Computed values

cubic Cu1 Rh3 (Pm-3m) / GGA-PBEsol / density ρ 11.79 g/cc / mean distance to the closest neighbouring atom 2.647 angstrom / a 3.743 angstrom / mean nearest-neighbour (NN) distance of rhodium for a coordination number of 12 2.647 angstrom / mean nearest-neighbour (NN) distance of copper for a coordination number of 12 2.647 angstrom
Mo, (111) facet, 4.6 Å film / GGA-PBE (remark: doubtful) / DOS near E<sub>F</sub> (about ±0.2 eV) 0.684 states/eV per atom